Simulation summary

compound, space group, theory, remark, result
BaPr₂Sc₂O₇, P4₂/mnm, r²SCAN, -, "root mean square atomic displacement (Ba, ∥ c, 298 K) 0.079 angstrom; rms displacement of Ba perpendicular to c at 298 K 0.086 angstrom; root mean square atomic displacement (Pr, ∥ c, 298 K) 0.060 angstrom; rms displacement of Pr perpendicular to c at 298 K 0.069 angstrom; root mean square atomic displacement (Sc, ∥ c, 298 K) 0.071 angstrom; rms displacement of Sc perpendicular to c at 298 K 0.058 angstrom"
Ba₃Ga(BO₃)₃, R3̄, r²SCAN, -, phonon cutoff frequency 1323 cm^-1; highest zone-center longitudinal optical phonon frequency 1309 cm^-1; phonon band center 462 cm^-1; Debye temperature θ_D from the average phonon frequency 886 K; widest gap in the phonon density of states 245 cm^-1; ZPVE 85.9 meV/atom
brownmillerite Ca₂FeAlO₅, -, r²SCAN+U, -, phonon cutoff frequency 886 cm^-1; highest zone-center longitudinal optical phonon frequency 878 cm^-1; phonon band center 361 cm^-1; Debye temperature θ_D from the average phonon frequency 693 K; widest gap in the phonon density of states 8 cm^-1; ZPVE 67.2 meV/atom
CaCd₂As₂, P3̄m1, r²SCAN + SOC, "The undoped crystal's own electrons and holes change the coefficient by 10 μV/K or more up to 10¹⁸ per cm³ at 900 K, and the second set's often at heavier doping and lower temperature too. Those values hang on the gap, and on giving electrons and holes the same relaxation time. r2SCAN usually makes a gap too narrow. HSE06 gives these bands a gap of 0.87 eV", intrinsic carrier concentration at 600 K 1.2e+16 per cm³; intrinsic carrier concentration at 900 K 2.8e+17 per cm³